DFT results

Task: estimate the RPBE//rev-vdW-DF2 result for the dissociation of adsorbed HCOOH into COOH* and H* on Ru(0001) bearing 1.3 1,5-cyclooctadiene per nm² (1.59 nm² cell, cod: 1,5-cyclooctadiene) (remark: the clean surface's cell may differ in width).
Answer: energy of the transition state less that on the clean surface, both relative to the gas 0.12 eV

Task: estimate the optB88-vdW//rev-vdW-DF2 result for the reaction Rh(acac)(cod)* → Rh(cyclo[CCH2CH2CHCHCH2CH2CH])(acac)* + H* on Rh(211) precovered with 7.9 O per nm² (1.78 nm² cell, acac: acetylacetonate, cod: 1,5-cyclooctadiene) (remark: the same calculation in rev-vdW-DF2 missed its lab check on clean surfaces' barriers; the surface itself rearranges; the clean surface was searched harder than the layer; it binds differently on the clean surface).
Answer: energy of the transition state less that on the clean surface, both relative to the gas 2.28 eV